First-principles data

Crystal  Space group  Functional  Free-carrier plasma frequency [eV]  rms electron group velocity at E_F [×10⁵ m/s]  ρλ [×10⁻¹⁶ Ω m²]  Minimum plasma frequency [eV]  Drude plasma energy (maximum over directions) [eV]  ρλ product along the best axis [×10⁻¹⁶ Ω m²]
LaYRh2  Amm2  r²SCAN  2.54  4.68  37.8  2.05  3.17  27.0